## monoclinic ZrO2 (space group P21/c), Nb on Zr's site next to Y on Zr's site, charge +1, spin 1/2, about C1 symmetry, nucleus: Zr with 7 O at 2.03 to 2.34 Å, 2.17 Å from the atom with the most spin
DFT-HSE06 results
remark: the isotropic part lacks core polarization
axial ⁹¹Zr hyperfine coupling b (A∥ = a + 2b): 0.62 MHz